Ag₂CuAl₃ intermetallic [P3m1]
functional: DFT-PBE
a-axis length: 2.920 angstrom
c-axis length: 13.02 angstrom

monoclinic zirconia, neutral Zr vacancy, calculated in a cell of 24 atoms
functional: DFT-PBEsol
remark: doubtful
total spin moment per cell: 4 Bohr magnetons
maximum atom-resolved spin moment: 0.712 Bohr magnetons

SnGeO₄ [Cmmm]
functional: DFT-PBE
volume per atom: 11.3 Å^3/atom

RuWO₅ (ruthenium tungsten oxide) [Amm2]
functional: DFT-PBEsol
a-axis length: 3.737 angstrom
unit-cell parameter b: 3.899 angstrom
c-axis length: 12.30 angstrom

GaAlP2 [P3m1], (11-20) surface, 7.6 Å film
functional: HSE06+D3(BJ)
E_vac − E_VBM: 6.17 eV

1T-chromium ditelluride, sheet, 2-layer-thick film
functional: vdW-DF
electron work function: 5.20 eV

GeGaSbTe4, Sn substituting for Ge in a sheet, 1 in 4
functional: DFT-PBEsol
remark: doubtful
electron work function: 4.82 eV

TiHf₃C₃N [R3m]
functional: DFT (LDA)
density of electronic states g(E) within roughly 0.4 eV on either side of the Fermi level: 0.155 states/eV per atom

CuPt-ordered InGaSb₂ [R3m], neutral Ga antisite on the Sb site (next to 1 Ga and 3 In), calculated in a cell of 28 atoms
functional: DFT-PBEsol
remark: doubtful
total spin moment per cell: 0.115 Bohr magnetons
maximum atom-resolved spin moment: 0.026 Bohr magnetons

pyrite-type platinum diphosphide(001) surface, 5.7 Å thick film
functional: PET-OMat-S (machine-learned potential)
surface energy σ: 1.12 J/m2

2H-molybdenum diselenide, Bi substituting for Mo, +3% biaxial strain in the (0001) plane, 1/8 doping
functional: DFT (LDA)
remark: doubtful: it includes the strain energy of another functional's geometry
substitutional energy: 4.48 eV

layered hexagonal AlN [P63/mmc], neutral Al vacancy, 48-atom cell, Al-rich
functional: DFT-PBE
formation energy: 7.90 eV

CoNiAl₂ intermetallic [P4/mmm], (110) face, 8.0 Å thick film
functional: DFT-PBE
remark: doubtful: it includes the strain energy of another functional's geometry
surface energy σ: 1.75 J/m2

WMoSeTe₃ [Pm], sheet, 2-layer-thick film
functional: r2SCAN+rVV10
calculated lowest direct band-gap energy E_dir: 0.959 eV

zinc metastannate (ZnSnO₃) [C2/m], (001) face, 17.4 Å thick film
functional: DFT-PBE
E_vac − E_VBM: 7.65 eV

tetradymite (Bi₂Te₂S)
functional: DFT-PBEsol
remark: doubtful: the gap is so narrow that the bands may be inverted
electron effective mass: 0.07 m_0